Calculated properties

interstitial H near the interface of amorphous Al2O3 on amorphous SiO2, 5.1 Å into the amorphous SiO2 from interface 1, bonded to 1 O at charge +1, bonded to 1 Si at charge -1; HISS (remark: one site in one model; its depth differs with its charge; the same calculation in HSE06 missed its lab check); Fermi level above the amorphous Al₂O₃ VBM at which charge states +1 and -1 have equal formation energy: 4.46 eV